DFT-r2SCAN predicts that hexagonal Th₇Os₃ [P6₃mc, No. 186] has a states at the Fermi level of 0.93 per eV per atom.
DFT-r2SCAN gives Y8C3Se3S [R-3m] a states at the Fermi level of 0.32 per eV per atom.
DFT-r2SCAN predicts that tetragonal La₂Pt₄GeSb₃ [P-4m2, No. 115] has a states at the Fermi level of 0.42 per eV per atom.
DFT-r2SCAN predicts that hexagonal Sc₃PdZn₃Ge₂ [P-62m, No. 189] has a states at the Fermi level of 0.34 per eV per atom.